Simulation summary

| compound | symmetry | system | functional | total cobalt spin population [electrons] | total magnesium spin population [electrons] | total oxygen spin population [electrons] |
|---|---|---|---|---|---|---|
| MgO | Fm-3m, no. 225 | Co on the Mg site, spin-1/2 defect with charge +2 in a roughly D_3d configuration | HSE06 hybrid DFT | 1.19 | 0.01 | -0.20 |